tetragonal Fe<sub>3</sub>Pd<sub>12</sub>Pt (P4/mmm) by r2SCAN meta-GGA => magnetic moment at the Pt site 0.20 Bohr magnetons